formula, space group, functional, cell volume per atom [Å^3/atom]
Y₂Sc₃Ni₂, C2/m, r2SCAN, 22.0
Sr₂Ru₂As₂N, C2/m, r2SCAN, 19.8
NiSnTe, Pmn2₁, r2SCAN, 21.6
Mg₁₁Pd₄Au₉, Cmmm, r2SCAN, 17.1